[harmonic transition-state theory on RPBE//rev-vdW-DF2] dissociation of adsorbed CH₃CH₂CH₂ into adsorbed CH₃CHCH₂ and H on Mo(321): log10 of the rate constant of the forward reaction in s⁻¹ at 200 °C = 12.1, log10 of the rate constant of the forward reaction in s⁻¹ at 300 °C = 12.3, log10 of the rate constant of the forward reaction in s⁻¹ at 400 °C = 12.4, log10 of the reverse rate coefficient in s⁻¹ per surface site at 300 °C, for unit coverages of the reacting species = 9.3